HSEsol+SOC run on Al4Pt2Co [R-3m], (0001) slab, film thickness 6.8 Å finished: computed VBM–CBM gap = 0.0 eV
GGA-PBEsol run on CoNb4As [P4/mcc], (101) slab, film thickness 5.9 Å finished: DOS within ~0.2 eV of EF = 1.003 states/eV per atom
r²SCAN+SOC run on PdK5O2I [P4/mmm], calcium at the potassium position (CaK) (14-fold site), sublattice concentration 1/20 finished: substitutional energy = -0.5 eV
GGA-PBEsol run on Sc5Se4S [Immm], (010) slab, film thickness 8.0 Å finished: surface energy per unit area = 0.5 J m-2